1. Y4PS2 (C2/m): DFT (r2SCAN) stiffness coefficient c44 44.9 GPa, stiffness coefficient c55 48.2 GPa, stiffness coefficient c66 40.5 GPa, stiffness coefficient c15 0.7 GPa, stiffness coefficient c25 4.2 GPa, stiffness coefficient c35 4.6 GPa
2. TiMoGa (I4/mmm): DFT (r2SCAN) stiffness coefficient c11 205 GPa, stiffness coefficient c12 187 GPa, stiffness coefficient c13 90.6 GPa, stiffness coefficient c33 321 GPa, stiffness coefficient c44 52.5 GPa, stiffness coefficient c66 151 GPa
3. Ba2Pd6AgB (R-3m): DFT (r2SCAN) stiffness coefficient c11 123 GPa, stiffness coefficient c12 61.1 GPa, stiffness coefficient c13 64.1 GPa, stiffness coefficient c33 116 GPa, stiffness coefficient c44 32.1 GPa, stiffness coefficient c14 -10.4 GPa
4. ScAgAl2 (Pnma): DFT (r2SCAN) stiffness coefficient c44 74.9 GPa, stiffness coefficient c55 58.0 GPa, stiffness coefficient c66 71.4 GPa